First-principles data

Q: What does DD-r2SCANH give for rhombohedral Ag2 Cd1 Cl6 Sn1 (No. 146)?
A: The calculated E_gap is 4.6 eV.

Task: estimate the HSE06 result for hexagonal Al1 C2 Se1 Ti4 (No. 187).
Answer: calculated E_gap 0.0 eV

In the lab, unstrained MgSiN2 (Pna21) shows a band gap of 5.6 eV (X-ray emission and absorption).
Q: What does HSEsol give for MgSiN2 (P3m1) (on the lattice of MgGeN2)?
A: The calculated E_gap is 2.3 eV.

Task: estimate the HSE06 result for orthorhombic Ag1 Al1 Zr1 (No. 38).
Answer: calculated E_gap 0.0 eV

When Sb2 Zr3 (phase not stated) is measured, the band gap is 0 eV (a metal, no gap).
Task: estimate the r2SCAN+SOC result for rhombohedral Sb2 Zr3 (No. 166).
Answer: calculated E_gap 0.0 eV

Task: estimate the GLLB-SC result for orthorhombic B3 N2 P1 (No. 44) (-1.5% biaxial strain in the (100) plane, other dimensions held).
Answer: calculated E_gap 1.3 eV

In the lab, MoGe2 (phase not stated) shows a band gap of 0 eV (metallic, no gap).
Q: What does LDA+SOC give for beta-molybdenum digermanide?
A: The calculated E_gap is 0.0 eV.

Q: What does rSCAN give for tetragonal Cl4 Cs1 Mg1 Rb1 (No. 107)?
A: The calculated E_gap is 5.6 eV.